Within scalar-relativistic r²SCAN, the scandium–niobium neutral-atom pair in isolation (most stable electronic state found within the spin-unrestricted approach) is found to have an expectation value of the S² operator with the atoms 0.25 Å apart of 2.45, an expectation value of the S² operator with the atoms 0.3 Å apart of 6.01, an expectation value of the S² operator with the atoms 0.35 Å apart of 6.01, an expectation value of the S² operator with the atoms 0.4 Å apart of 6.01, an expectation value of the S² operator with the atoms 0.45 Å apart of 2.01 and an expectation value of the S² operator with the atoms 0.5 Å apart of 0.00.
Within CCSD(T)//ωB97X-D3(BJ), the reaction NO₂(g) + e⁻ → NO⁺(g) + O⁻(g) + e⁻ (remark: not checked against measurements) is found to have a thermodynamic energy threshold E_thr at 0 K of 10.83 eV.
Interstitial Zr in BN (boron nitride) (space group F-43m) (in the lowest-energy configuration along its migration path) was studied in GGA-PBEsol (remark: not checked against measurements), where its relaxation volume in charge state +2 with the Fermi level at the valence band maximum equals 26.7 Å³ and its trace of the relaxation volume tensor for q = +2, E_F at the CBM equals 27.5 Å³.
Within r²SCAN+rVV10, the removal of one surface atom as SiCl2(g) on Si(100)-(2×1), with one H on each dimer atom, after replacing 6.8 H per nm² by Cl (1.18 nm² cell) (remark: not checked against measurements; an upper bound) is found to have a ΔE_rem (minimum over sites found, any ligands supplied by the surface) of 5.60 eV.
Within r²SCAN+rVV10, Ta,N-codoped t-ZrO₂ (P42/nmc) with 3.12% Ta on the cation sublattice and 1.56% N on the anion sublattice (σ = 0, single SQS configuration, Zr₃₁TaO₆₃N) is found to have a ⟨Z*⟩ of Ta of 5.87 e, a ⟨Z*⟩ of Zr of 5.46 e, a ⟨Z*⟩ of O of -2.73 e and a ⟨Z*⟩ of N of -3.21 e.
the molecular O₂ interstitial defect in a-InGaZnO₄ (site: beside a void, species at charge 0: triplet O₂, metal bonds: In at 2.62 Å for one O and none for the other, Fermi level: CBM, reference: O₂ gas) was studied in HISS (remark: a learned potential made the glass; not checked against measurements, and a related check on crystals missed; without dispersion; one site in one model; includes a lasting rearrangement of the glass), where its ΔE_f (charge -2) equals -1.38 eV.
The complex formed by Ti incorporated on the Si sublattice and a N vacancy defect in beta-silicon nitride (space group P6₃/m) (charge 0, spin 1/2, on the N site with 3 Si at a mean 1.73 Å, about Cs symmetry, nucleus: N with 3 Si at 1.76 to 1.77 Å and 1 Ti at 2.75 Å, 2.75 Å from the atom with the most spin) was studied in HSE, where its integrated p spin density inside the atomic PAW sphere equals 0.026 electrons.
A Zn atom (bonded to 4 O; 2.63 Å from the defect) at an O vacancy holding two H (charge +2; as one H on metal and a hydroxyl; the missing O was bonded to 1 Ga and 3 Zn; nearest metals Ga at 1.9 Å, Zn at 1.9 Å, Zn at 2.1 Å, Zn at 2.8 Å and Zn at 3.3 Å) in amorphous Ga-Zn mixed oxide with a molar Ga-to-Zn ratio of 1:2 was studied in LAK on r²SCAN geometries (remark: such values missed their lab check; a learned potential made the glass), where its ⁶⁷Zn C_Q equals 13.6 MHz.